r2SCAN run on CaLu₂Ru (P4/mmm) (remark: doubtful) finished: average v_F = 3.250 10⁵ m/s
PBEsol run on MgCd₂S₂Se (Imm2) finished: volume = 25.1 Å3/atom
LDA run on Mg₆AlSn (Amm2) finished: calculated E_g = 0.00 eV
HSE06 run on TaNi₂Al (Immm) finished: calculated E_g = 0.00 eV; vs experiment: TaNi2Al (Heusler, Fm-3m): band gap = 0 eV (a metal, no gap)
PBEsol run on BaAu₂Zn₂ (I4/mmm) finished: volume = 22.1 Å3/atom
RPA@r2SCAN run on ZrAs (zirconium monoarsenide) (R3m) (remark: doubtful: it includes the strain energy of another functional's geometry) finished: ΔH_f = -1.21 eV atom⁻¹
mBEEF run on ScZrZn (P4/nmm) (remark: doubtful: the cell isn't fully relaxed) finished: volume = 20.8 Å3/atom
HSE06 run on ZnGa₂Se₄ (zinc gallium selenide) (P4̄2m) finished: volume = 24.3 Å3/atom
rVV10 run on ordered GeS₀.₅Te₀.₅ (R3m), P = 2 GPa finished: calculated E_g = 0.60 eV
r2SCAN run on Sr₄SnSi₂GeO₁₂ (P1) finished: m_e* = 0.60 m_0
evGW0@r2SCAN run on PbGe₂Br₆ (C2/m) finished: calculated smallest direct gap = 3.577 eV
r2SCAN+D3(BJ) run on Mg₂ZnI₆ (C2/m) finished: m_e* = 0.86 m_0
r2SCAN run on Hf₃VCN₂ (I4mm) finished: ρ = 11.67 g/cc, average nearest-neighbor distance = 2.155 Å, a = 4.453 Å, unit-cell parameter c = 8.990 Å, average of the 5 shortest interatomic distances from the V site = 2.195 Å
HSE06 run on TaRh2 (Cmmm), +1.6% biaxial strain in the (001) plane finished: density of electronic states g(E) within roughly 0.2 eV on either side of the Fermi level = 0.309 states/eV per atom, energy relative to the unstrained structure = 9.770 meV/atom, mean in-plane stress σ_∥ (positive = tensile) = 6.402 GPa
WC run on KLiSe (Pnma) (remark: doubtful: it includes the strain energy of another functional's geometry) finished: ΔH_f = -1.18 eV atom⁻¹
r2SCANh run on Sr₂AuP (Fm3̄m) finished: calculated smallest direct gap = 1.635 eV
r2SCAN run on In (indium) (R3̄m) finished: density of electronic states g(E) within roughly 0.4 eV on either side of the Fermi level = 0.382 states/eV per atom
GW (G0W0 from r2SCAN) run on In₂Al₂PAs₃ (P4̄m2), in the In₂Al₂PSb₃ lattice finished: calculated E_g = 0.43 eV
r2SCAN run on ordered In₀.₈₇₅Al₀.₁₂₅P (R3m) finished: ΔH_f = -0.41 eV atom⁻¹
HSE12 run on Ni6BSn2 (Fm-3m) finished: lowest ω_opt(Γ) (< 0 if imaginary) = 98.45 cm-1
r2SCAN run on Rb3NaI8 (Cm) (remark: doubtful) finished: direction-averaged hole mass m_h (harmonic mean) = 0.489 m_0
HSE06 run on CoAuIn₃ (P3m1), P = 6 GPa finished: calculated E_g = 0.00 eV
LC-ωPBE run on Li₅AuO₄ (C2/m) finished: calculated E_g = 9.39 eV
HSE06 run on VWN₂ (P6̄2m) (remark: doubtful: it includes the strain energy of another functional's geometry) finished: ΔH_f = -0.79 eV atom⁻¹